With r2SCAN, we obtain for Cs2CoMnS4 (Imm2) a net magnetic moment μ of 0.00 μB per atom.
With r2SCAN+U+rVV10, we obtain for V3O5F (Pc, monoclinic) a net magnetic moment μ of 0.44 μB per atom.
With r2SCAN, of the electrons alone, we obtain for Rb2Sr(O2)2 (I-42d) a n of 1.631 and an optical anisotropy Δn of 0.023.
With PBE, we obtain for GdRhBe (Pnma, orthorhombic) a largest site-resolved magnetic moment of 6.97 μB, a magnetisation μ_0M of 0.00 T, a magnitude of the spin polarization at the Fermi level of 0.0 % and an energy advantage of parallel spin alignment over the best alternative arrangement of -3 meV per magnetic atom.
With r2SCAN, we obtain for γ-ZrNiH3 a volume per atom of 7.9 Å³ per atom.
With HSEsol, we obtain for Rb2AgIBr2 (Pnma) a formation energy of -1.37 eV/atom.
Calculations on Ni2VAl (Fm-3m, cubic) with r2SCAN yield a net magnetic moment μ of 0.00 μB per atom.
With r2SCAN+rVV10, we obtain for InWO3F3 (R3, rhombohedral) a density of 6.13 g/cm3, a formation energy ΔE_cp relative to the most competing phases of 24 meV per atom and a cohesion energy of 5.34 eV/atom.
Calculations on 1T-Li2MnO2 with r2SCAN yield a density of 3.69 g/cm3, a formation energy ΔE_cp relative to the most competing phases of 39 meV per atom and a cohesion energy of 4.34 eV/atom.
Calculations on CdCrF4 (P2_1/c, monoclinic) with r2SCAN+U yield a density of 4.72 g/cm3 and a formation energy ΔE_cp relative to the most competing phases of 86 meV per atom.
With PBE, we obtain for LaCo2Ni2B4 (P-4, tetragonal) a volume per atom of 10.9 Å³ per atom.
With r2SCAN+rVV10, we obtain for Mg3PN (P6_3/mmc, hexagonal) a density of 2.37 g/cm3 and a cohesion energy of 3.59 eV/atom.
Calculations on Si16Sb8As30Te9 (P-3, trigonal) with HSE06 yield a calculated band gap E_g of 0.65 eV.
With r2SCAN, we obtain for AlSbSiO6 (P312) a density of 5.54 g/cm3, a formation energy ΔE_cp relative to the most competing phases of 87 meV per atom and a cohesion energy of 5.56 eV/atom.
Calculations on Tl2HgTe4 (I-42d, tetragonal) with r2SCAN+rVV10 yield a density of 7.54 g/cm3, a cohesion energy of 2.37 eV/atom and a N(E_F) of 0.02 per eV per atom.
Calculations on Cs2NaEuCl6 (Fm-3m) with PBE yield a volume per atom of 33.3 Å³ per atom.